Computed values

TaW2 (space group Cmcm, No. 63), with the lattice vectors of W2Mo
functional: DFT (PBEsol)
remark: without LO-TO splitting
top optical phonon: 233 cm-1

Ti3IrRhIn3 (space group P-6)
functional: DFT (PBEsol)
remark: doubtful
phonon-limited resistivity at 300 K: 65.2 μΩ cm